DFT results

When TlBa2AcF8 (space group I-4m2) is calculated with r²SCAN, the effective mass of holes in the a–b plane is 2.9 mₑ.